First-principles data

Crystal & Symmetry & System & Functional & Remark & Mean electron effective mass [m_e] & experiment \\
\hline
CdHg2Te3 & C2 & +1.5% uniaxial strain parallel to [100] & PBE+D3(BJ) & - & 0.33 & - \\
PbHf2SiO8 & Pm & - & PBEsol & - & 0.43 & - \\
InGa3TeSe3 & P3m1 & - & PBEsol+D3(BJ) & - & 0.07 & - \\
TiSnS4 & P-3m1 & with the lattice vectors of HfSnS4 & rev-vdW-DF2 & doubtful & 0.84 & - \\
Pb2MgS2Se & P3m1 & - & PBEsol & - & 0.25 & - \\
10H-zinc monosulfide & P63mc & at 1.5 GPa & r2SCAN+D3(BJ)-ATM & - & 0.20 & ZnS (phase not stated) at ambient pressure: electron mass = 0.28 m_e (at Γ) \\
ordered Ge0.25Si0.75O2 & Immm & +1.5% isotropic strain within the (010) plane & PBEsol & - & 0.39 & - \\
Cd3Be3SSe5 & P3m1 & -3% isotropic strain within the (0001) plane & PBEsol+D3 & - & 0.14 & - \\
ordered Mg0.4Zn0.6O & I-4m2 & -1.5% uniaxial strain parallel to [001] & PBEsol & doubtful: the differences between the cells may be largely numerical noise or rounding & 0.24 & - \\
aluminium antimonide (AlSb) & F-43m & -3% isotropic strain within the (001) plane & PBE & - & 0.30 & unstrained AlSb (F-43m): electron mass = 0.3 m_e (approximate) \\
W2S3Se & - & sheet, -2% biaxial strain in its plane & PBE & doubtful & 0.62 & - \\
beta-trisilicon tetranitride & - & - & PBEsol & - & 0.50 & Si3N4 (amorphous): electron mass = 0.5 m_e (film, approximate value) \\
NaNbO2S & P4/mmm & - & optB88-vdW & doubtful & 0.26 & - \\
SrHfO3 & P4/mbm & - & LDA & - & 0.47 & - \\
Bi2Te2Se & - & nanosheet, isotropic in-plane strain of +0.8% & PBEsol & - & 0.09 & - \\
Mg3Cd3S4Se2 & Cm & [010], [001] shear strain component = +2.25% & PBEsol & doubtful & 0.26 & - \\
YScO3 & P63/mmc & +1.5% biaxial strain in the (0001) plane & PBE & - & 0.96 & - \\
Zn3SeTe2 & P63mc & - & PBE & - & 0.08 & - \\
Li2GeTeO6 & R3 & with the lattice vectors of Li2ZrTeO6 & revTPSS & - & 0.51 & - \\
high quartz (silicon(IV) oxide) & - & - & PBEsol & - & 0.52 & SiO2 (amorphous): electron mass = 0.5 m_e (film, tunnelling effective mass, thermally grown thin oxide, Fowler-Nordheim tunnelling) \\
InGa3Se4 & P3m1 & - & r²SCAN & - & 0.13 & - \\
NaBS2 & P21/c & +2.25% biaxial strain in the (001) plane & PBEsol & doubtful & 1.06 & - \\
Y2NBr3 & Ibam & at 3 GPa & r²SCAN & - & 1.05 & - \\
niobyl arsenate (NbAsO5) & P4/nmm & - & BLYP & - & 0.48 & - \\
ordered GaP0.5As0.5 & P-4m2 & +1% biaxial strain in (100), no Poisson relaxation & PBE & - & 0.04 & - \\
Cu2AlGaO4 & P-3m1 & - & r²SCAN & - & 0.55 & - \\
Sn2PtS5Se & P3m1 & - & r2SCAN+rVV10 & - & 0.38 & - \\
SnSi5 & Imm2 & at 1.5 GPa & revTPSS & doubtful: the gap is so narrow that the bands may be inverted & 0.26 & - \\
K2Zn6O7 & P42/mnm & -0.75% biaxial strain in the (100) plane & r²SCAN & - & 0.27 & - \\
lead scandium tantalum oxide (Pb2ScTaO6) & P4/mmm & - & r²SCAN & doubtful & 0.47 & - \\
SrLaInO4 & I4mm & - & r²SCAN & - & 0.73 & - \\
NaPb2O6I & Fm-3m & - & r²SCAN & - & 0.77 & - \\